Calculated properties

[r²SCAN] Dy₂OS₂ (space group Pnma, #62), electron trapped by its own lattice distortion (remark: no self-trapped carrier was found): trapping energy = 0.00 eV